Simulation summary

Sn3Si (Imm2) by rVV10 (remark: doubtful: it includes the strain energy of another functional's geometry) → formation energy 0.1 eV per atom
Ti3V3Ir2 intermetallic (R32) by DFT (PBEsol) → formation energy -0.5 eV per atom
Nb2PtNi3 intermetallic (Pmm2) by PET-OMat-S (machine-learned potential) → formation energy -0.3 eV per atom
yttrium copper germanide (Y2CuGe6) (Amm2) by r²SCAN-L (remark: doubtful: it includes the strain energy of another functional's geometry) → formation energy -0.4 eV per atom
Ni2InSn3 intermetallic (P4_2/mcm) by PET-OMat-S (machine-learned potential) → formation energy -0.2 eV per atom
RhCo3Ni2Cu6 intermetallic (I4/mmm) by DFT (PBEsol) → formation energy 0.2 eV per atom
Tl2AsGeH (P2_1/m) by rev-vdW-DF2 → formation energy 0.1 eV per atom
Fe4Pt3Ni intermetallic (I4/mmm) by DFT (r2SCAN) (remark: doubtful: it includes the strain energy of another functional's geometry) → formation energy -0.3 eV per atom